Simulation summary

Al3Zr in I4/mmm, D023 structure / r2SCAN + defect scattering theory (remark: not checked against measurements; this defect holds the excess only below a site fraction of about 1e-12 at 400 °C) / residual resistivity per atomic per cent of excess Zr, compensated by vacant 4e Al sites, infinite-dilution limit: 80.0 μΩ·cm